r²SCAN run on VCr2C2 (001) surface in Cmcm finished: surface energy σ = 2.38 J m⁻²
r²SCAN run on Fe3Co4Ge2 (01-13) surface in P-3m1 finished: surface energy σ = 1.97 J m⁻²
r²SCAN+rVV10 run on MgGa2SnN4 (110) surface in Pmn2_1 finished: surface energy σ = 1.79 J m⁻²
r²SCAN run on SmCu3Fe4O12 in Im-3, (211) surface finished: surface energy σ = 1.29 J m⁻²
r²SCAN run on Be7Cd8SnSi16As32 in I-4, (103) surface finished: surface energy σ = 0.70 J m⁻²
r²SCAN run on MgSn2O3 (101) surface in Pnma finished: surface energy σ = 0.51 J m⁻²
r²SCAN run on NiBeP (110) surface in F-43m, NSP calculation (remark: perhaps lowered by a distortion) finished: surface energy σ = 1.45 J m⁻²
LDA run on Bi3TeS6 (10-1) surface in P2_1/m finished: surface energy σ = 0.36 J m⁻²